| crystal | space group | case | functional | remark | axial ¹⁸³W hyperfine coupling b (A∥ = a + 2b) [MHz] |
|---|---|---|---|---|---|
| monoclinic HfO2 | P21/c | Mg on Hf's site next to W on Hf's site, charge -2, spin 1, about C1 symmetry, nucleus: W with 7 O at 1.96 to 2.22 Å, part of the defect and with the most spin | HSE06 | transition-metal guests' couplings missed their lab check; the orbital term is left out, and may be large; the isotropic part lacks core polarization; in a test radical the isotropic part was over 25% off the all-electron value | 10.4 |